Simulation summary

Crystal	Case	Method	Average outward displacement of the defect's nearest neighbors [Å]	Maximum change in position of a host atom [Å]
rutile CrO₂	neutral O vacancy defect (Vac_O), 24-atom supercell	GGA-PBE	0.204	0.301